Calculated properties

According to DFT (PBEsol), trigonal GeSi11 (P3m1) has a mean atomic volume of 20 Å^3/atom. At the DFT-LDA level, a nanosheet of SnCdSSe (in-plane ε_xx = ε_yy = -1.6%) shows a theoretical direct gap E_g,dir of 0.424 eV. According to DFT (PBEsol), monoclinic Tl3Cu5O4 (C2) has a formation energy of -0.4 eV/atom. At the DFT (PBEsol) level, orthorhombic NaTa3O8 (Pmmn) (+2.4% uniaxial strain parallel to [010]) shows an electron band mass of 1.02 m_0. At the DFT (PBE) level, orthorhombic Na2AuP (Cmcm) (-0.5% uniaxial strain parallel to [001]) shows a wavenumber of the lowest-lying optical phonon at the Brillouin zone centre (negative if imaginary) of 34.72 cm^-1. At the DFT (PBE) level, orthorhombic Ce2SnS5 (Pbam) (remark: doubtful) shows a DOS within ~0.4 eV of E_F of 1.125 states/eV per atom and a spin polarisation near the Fermi level of 72.35 %. At the LAK level, tetragonal Li2HgI4 (P-42m) shows a theoretical band gap of 2.1 eV. At the SevenNet-0 (machine-learned potential) level, rhombohedral GaInAsSb (R3m) (under uniaxial strain of +4.5% in the [0001] direction, other dimensions fixed) (remark: without LO-TO splitting) shows a maximum zone-center phonon frequency (no LO-TO splitting) of 182 cm^-1.